Simulation summary

C_O defect near the interface between amorphous HfO₂ and the amorphous In₃GaZn₂O₈ beneath it, 0.5 Å from interface 1 on the amorphous In₃GaZn₂O₈ side | HISS (remark: one site in one model; one charge is only metastable; the glass itself may hold the carrier; the defect moves or rebonds away from this site; includes a wider rearrangement of the stack; the same calculation in HSE06 missed its lab check) | transition level above valence band of amorphous In3GaZn2O8 (+6/+4): 3.35 eV